r2SCAN+rVV10 predicts that non-polar orthorhombic (Pbcn) HfO2 with N on 3.12% of the anion sites and F on 3.12% of the anion sites (Hf32O60N2F2 supercell, zero stress) (remark: not checked against measurements) has a shortest cell edge in the pseudocubic setting of 4.925 Å, an intermediate-length cell edge in the pseudocubic setting of 5.203 Å and a pseudocubic long-axis length of 5.688 Å.
r2SCAN+rVV10 predicts that antipolar orthorhombic (Pbca) HfO2 with Y on 6.25% of the cation sites and compensating vacancies on 1.56% of the O sites (clamped to the polar phase's (111) plane at +1% biaxial strain, in its own lowest orientation, one quasi-random Hf30Y2O63 cell) (remark: not checked against measurements) has a shortest cell edge in the pseudocubic setting of 5.062 Å, an intermediate-length cell edge in the pseudocubic setting of 5.089 Å and a pseudocubic long-axis length of 5.247 Å.
LDA gives Si:Hf0.75Zr0.25O2 in the antipolar Pbca phase, 6.25 cation% Si (fully relaxed, single Hf23Zr7Si2O64 SQS) (remark: not checked against measurements) a shortest cell edge in the pseudocubic setting of 4.942 Å, an intermediate-length cell edge in the pseudocubic setting of 5.002 Å and a pseudocubic long-axis length of 5.145 Å.
PBEsol gives tetragonal (P42/nmc) HfO2 with La on 6.25% of the cation sites and compensating vacancies on 1.56% of the O sites, with the dopants filling adjacent cation planes in turn, normal to the polar phase's b axis (stress-free, Hf30La2O63 cell) (remark: not checked against measurements; the tetragonal cell is distorted, and is tetragonal only on average) a shortest cell edge in the pseudocubic setting of 5.106 Å, an intermediate-length cell edge in the pseudocubic setting of 5.123 Å and a pseudocubic long-axis length of 5.143 Å.